With HSE12, we obtain for CuMoO4-III (-1.5% (010) biaxial strain) (remark: not the ground state) a theoretical band gap of 3.52 eV.
With GGA-PBEsol, we obtain for KYO2 (P6_3/mmc) a volume of 15.7 Å3/atom.
Calculations on MgBeSi2P4 (I-4) with r²SCAN yield a conduction-band effective mass of 0.38 m₀.
Calculations on ordered Sr0.5Ca0.5Cl2 (P4/nmm) ((2+2) SL) with DFT-LDA (remark: doubtful) yield a harmonic mean of the directional hole effective masses of 0.970 m₀.
With OFR2, we obtain for ZrHf2O6 (Cm) an E_f of -3.49 eV per atom.
Calculations on LaPt2Al2B (P4/mmm) with DFT-LDA yield a volume of 16.9 Å3/atom.
With TM, we obtain for K2BiRuO6 (Fm-3m) a density of states N(E) averaged over approximately EF ± 0.2 eV of 0.545 states/eV per atom, a degree of spin polarisation around EF of 77.71 % and a largest atomic spin magnetic moment of 0.792 μB.
With HSE, we obtain for MgCdHgSnO4 (Cm) (remark: doubtful: it includes the strain energy of another functional's geometry) an E_f of -1.22 eV per atom.
Calculations on KNa2ZnH5 (Immm) with r²SCAN yield a static dielectric constant of 13.6.
With PET-OMAD-S (machine-learned potential), we obtain for LaCuGa2 (R-3m) (at the lattice parameters of LaAuGa2) a lowest Γ-point phonon frequency excluding acoustic modes (imaginary reported as negative) of 65.28 1/cm.
With BEEF-vdW, we obtain for BeMgSi2As4 (I-42m) (remark: without LO-TO splitting) a highest phonon wavenumber at q = 0 (without LO–TO splitting) of 490 1/cm.
As measured, unstrained MgSiO3 (enstatite, Pbca) has a band gap of 8.8 eV (300 K, normal-incidence specular reflectance). With HSE, we obtain for MgSiO3 (C2/m) (+2.4% (001) biaxial strain) a theoretical Eg^dir of 6.434 eV.
Measurements on unstrained GeO2 (phase not stated) find a static permittivity of 7.44 (in the basal plane, 298 K, infrared). Calculations on α-PbO2-type GeO2 (+3% [010]/[100] shear strain) with GGA-PBEsol yield a static dielectric constant of 14.4.
With HSE, we obtain for Pt7Cu (Fm-3m) (remark: doubtful: it includes the strain energy of another functional's geometry) an E_f of -0.12 eV per atom.
With GGA-PBEsol, we obtain for CsRbTlInTe2 (Pm) a volume of 41.7 Å3/atom.
With HSE, we obtain for Nb6CN5 (P-31m) a theoretical band gap of 0.00 eV.
Calculations on CaAu2In (Fm-3m) with GGA-PBEsol yield an E_f of -0.59 eV per atom.
Calculations on HfTaB4 (Immm) with r²SCAN yield an E_f of -0.88 eV per atom.
Calculations on Sr3La2O6 (I4/mmm) with r²SCAN yield a volume of 19.3 Å3/atom.
Calculations on SrRuGa3 (I4mm) with OFR2 yield a density of states N(E) averaged over approximately EF ± 0.2 eV of 0.542 states/eV per atom.
Calculations on SnZr2S3Se3 (P3m1) with vdW-DF3-opt2 yield a conduction-band effective mass of 0.44 m₀.
Calculations on Cd2Mg3ZnS6 (Cm) with GAM yield an E_f of -0.82 eV per atom.
With GGA-PBEsol, we obtain for CaMg2PAs (P3m1) a C13 of 28.97 GPa, a C33 of 93.51 GPa, a C44 of 45.38 GPa, a Voigt-Reuss-Hill Poisson ratio ν_VRH of 0.211, a polycrystalline longitudinal elastic wave velocity vl of 6.145 km/s and a polycrystalline transverse sound velocity of 3.717 km/s.
Calculations on As2S2Te (R3m) with r2SCAN+rVV10 yield an E_f of -0.09 eV per atom.